First-principles data

r²SCAN+rVV10 predicts that the band of the bend of GeH bonded to three Si (mixed with the bend of GeH bonded to Ge and two Si; 2 modes per cell) at the reacting site before the step Si-H* + MoO2Cl2 → Si-MoO2Cl* + HCl on Si0.5Ge0.5(100)-(2×1), with one H on each dimer atom (1.2 nm² cell) (remark: not checked against measurements; this method's intensities are noisy on Si and Ge, and weak ones by twofold or more; one random arrangement of the alloy) has an infrared intensity (per cell, field normal to the surface) of 0.4 km/mol. rev-vdW-DF2 predicts that the band of the bend of OH bonded to two Al (the 2nd highest in wavenumber of 4 such; 2 modes per cell) at the reacting site before the step O-H* + SiMe3Cl → O-SiMe3* + HCl on hydroxylated α-Al2O3(0001) with a bridging OH density of 15.3 nm⁻² (1.4 nm² cell) (remark: not checked against measurements) has an infrared intensity (per cell, field normal to the surface) of 9.2 km/mol. PBEsol gives the band of the rock of CH3 bonded to N (mixed with the antisymmetric N-C stretch of CH3 bonded to N; the 2nd highest in wavenumber of 3 such; 10 modes per cell) at the reacting site after the step N-H* + Hf(NMe2)4 → N-Hf(NMe2)3* + HNMe2 on AlN(10-10), with one NH2 on each top Al and one H on each top N (0.9 nm² cell) (remark: not checked against measurements; the product may have lower forms) an infrared intensity (per cell, field normal to the surface) of 7.5 km/mol. rev-vdW-DF2 predicts that the band of the C-C stretch of CH bonded to two C (mixed with the bend of CH bonded to two C; the 2nd highest in wavenumber of 4 such; one mode per cell) at the reacting site after the step O-H* + SiPh(OMe)3 → O-SiPh(OMe)2* + MeOH on α-cristobalite SiO2(101) slab bearing 4.9 single silanols (≡Si-OH) per square nanometer of surface (1.6 nm² cell) (remark: not checked against measurements; the product may have lower forms) has an infrared intensity (per cell, field normal to the surface) of 0.2 km/mol. rev-vdW-DF2 predicts that the band of the symmetric B-H stretch of BH2 bonded to Si (one mode per cell) at the reacting site after the step BH3(g) → BH2* + H* (at the two atoms of one dimer (bare Si and bare Si)) on clean, 2×1-reconstructed (001) face of silicon (2.4 nm² cell) (remark: not checked against measurements; the product may have lower forms) has an infrared intensity (per cell, field normal to the surface) of 25 km/mol. rev-vdW-DF2 gives the band of the rock of NH2 bonded to Si (the lower in wavenumber of 2 such; 2 modes per cell) at the reacting site after the step N-H* + SiMe3(NMe2) → N-SiMe2(NMe2)* + CH4 on β-Si3N4(0001) with NH2 and NH coverages of 6.0 and 6.0 nm⁻² (1.5 nm² cell) (remark: not checked against measurements; the product may have lower forms; less sure, as it couples to atoms that were held) an infrared intensity (per cell, field normal to the surface) of 1.4 km/mol. PBEsol predicts that the band of the scissor of OH2 bonded to Hf (3 modes per cell) on hydroxyl-terminated monoclinic HfO2(-111) with 2.3 terminal and 2.3 bridged OH per nm² plus 2.3 coadsorbed H2O per nm² (1.3 nm² cell) (remark: not checked against measurements) has an infrared intensity (per cell, field normal to the surface) of 13 km/mol. PBEsol predicts that the band of the bend of GeH bonded to three Ge (6 modes per cell) at the reacting site after the step Ge-H* + Hf(NMe2)4 → Ge-Hf(NMe2)3* + HNMe2 on Ge(100)-(2×1), with one H on each dimer atom (1.3 nm² cell) (remark: not checked against measurements; the product may have lower forms) has an infrared intensity (per cell, field normal to the surface) of 1.1 km/mol.